Computed values

[PBEsol] AgTeO in P1, #1, (001) plane strained biaxially by -3%, remaining dimensions unchanged: E(ε) − E(0) = 12.16 meV/atom, direction-averaged in-plane stress σip (positive for tension) = -3.597 GPa
[r2SCAN] ordered Mg0.5Cd0.5S in R3m, #160, uniaxial [0001] strain of +1%: E(ε) − E(0) = 0.500 meV/atom, uniaxial stress σ (positive in tension) = 0.755 GPa
[MACE-MPA-0+D3(BJ) (machine-learned potential)] AgAlSe2 in P-4m2, #115, +2.4% biaxial strain parallel to (001): E(ε) − E(0) = 4.664 meV/atom, direction-averaged in-plane stress σip (positive for tension) = 1.268 GPa
[MACE-MPA-0 (machine-learned potential)] chalcopyrite ZnGeP2, +3.6% biaxial strain parallel to (001): E(ε) − E(0) = 14.28 meV/atom, direction-averaged in-plane stress σip (positive for tension) = 3.045 GPa
[rigid-ion Morse (force field)] SrZrSi2O7 in C2, -1% biaxial strain in the (001) plane: E(ε) − E(0) = 1.612 meV/atom, direction-averaged in-plane stress σip (positive for tension) = -1.975 GPa
[MACE-MPA-0 (machine-learned potential)] orthorhombic BaSi2 in Pnma, #62, -1.6% biaxial strain parallel to (010): E(ε) − E(0) = 3.248 meV/atom, direction-averaged in-plane stress σip (positive for tension) = -1.148 GPa
[r2SCAN+D3(BJ)-ATM] ordered Cd0.75Hg0.25S0.5Se0.5 in R3m, #160, +1.12% shear deformation between [0001] and [11-20]: E(ε) − E(0) = 0.137 meV/atom, shearing stress = 0.145 GPa
[SevenNet-l3i5 (machine-learned potential)] CdPb2S3 in Immm, #71, -0.8% biaxial strain parallel to (001): E(ε) − E(0) = 0.991 meV/atom, direction-averaged in-plane stress σip (positive for tension) = -0.800 GPa